Simulation summary

r²SCAN gives an O atom (bonded to 3 Ga; 2.99 Å from the defect) at interstitial H (charge -1; as a hydroxyl; nearest metals Ga at 2.4 Å, Ga at 2.6 Å, Ga at 2.6 Å, Ga at 2.7 Å and Ga at 2.8 Å) in amorphous Ga2O3 (remark: not checked against measurements; a learned potential made the glass; metals trap two of the electrons; includes a lasting rearrangement of the glass; without the cell's charged background, about 0.2 eV higher per unit of positive charge; with the core hole its sign may differ) an initial-state O 1s binding-energy shift (relative to its element's mean in the defect-free film) of -0.06 eV and an initial-state O 1s binding-energy shift (relative to the same atom without the defect) of -0.25 eV.

r2SCAN+rVV10 gives the (100) surface of rock salt (Fm-3m) AlN (with water at a chemical potential of -1.5 eV from a free molecule's energy at 0 K, lowest termination found) (remark: not checked against measurements) a water coverage of 6.2 H2O per nm².

RPBE on rescaled r2SCAN geometries gives O_{i} migration in NiSi [Pnma, No. 62] (remark: not checked against measurements) a migration barrier for diffusion along [010] (without zero-point energy) of 0.45 eV and a migration barrier for diffusion along [010] (with zero-point energy from r2SCAN) of 0.42 eV.

r2SCAN+rVV10 gives a slab model of the orthorhombic Pca21 ZrO2 (111) surface (free-standing, 6 cation layers) (polar axis c, 1×2 cell, with 2 × (OH⁻ added on the positive face and H⁺ added on the negative face), doped with 2 Al for Zr and 1 O vacancy per 92 Å² cell, dopants in the outermost cation layer at the polarization's positive face) (remark: not checked against measurements; includes a lasting rearrangement of the host; sensitive to the arrangement of H; the k-mesh can miss a band edge) an ionisation energy (polarization's positive face) of 6.61 eV, an ionisation energy (polarization's negative face) of 6.28 eV, an electron affinity (polarization's positive face) of 2.46 eV, an electron affinity (polarization's negative face) of 2.13 eV and a calculated band gap (counting any surface states) of 4.15 eV.

r²SCAN gives the titanium-phosphorus pair (Ti_{Si}–P_{C}) in 4H-SiC (in its lowest form at each charge) (remark: not checked against measurements) a transition level above valence band (+1/0) of 2.06 eV, a pressure coefficient of the transition level's height above the valence band (+1/0) of 8 meV/GPa and a pressure coefficient of the transition level's depth below the conduction band (+1/0) of -6 meV/GPa.

r2SCAN ΔSCF on r2SCAN+rVV10 geometries gives a C atom (in C8H19HfO3; bonded to 3 H and C; one of 6 alike) of the adsorbed product of the step O-Hf(OtBu)3* + H2O → O-Hf(OH)(OtBu)2* + tBuOH (earlier: Hf(OtBu)4 binds at O-H and loses OtBu as tBuOH) on hydroxylated monoclinic HfO2(-111), with 2.3 terminal OH and 2.3 bridging OH per nm² (coverage 0.76 per nm²) (remark: its lab check passed, but had no case like this; the product may have lower forms) a core-level C 1s binding energy (from the vacuum level of the adsorbate-free surface, calibrated to one measured line) of 290.32 eV.

G0W0@ωB97X-D3(BJ)//ωB97X-D3(BJ) predicts that gaseous B(O)Me (name: methyloxoboron) has a binding energy of occupied level 1 (counted from the highest, with levels of like energy grouped) of 12.8 eV, a binding energy of occupied level 2 (counted from the highest, with levels of like energy grouped) of 14.3 eV, a binding energy of occupied level 3 (counted from the highest, with levels of like energy grouped) of 15.5 eV and a binding energy of occupied level 4 (counted from the highest, with levels of like energy grouped) of 15.8 eV.

r²SCAN gives substitutional Re on the Ti site in amorphous Ru50Ti50 (mean over sites) (remark: not checked against measurements; a learned potential made the glass; only 1 site gave a value) a substitution energy (against bulk Re and bulk Ti) of 1.12 eV.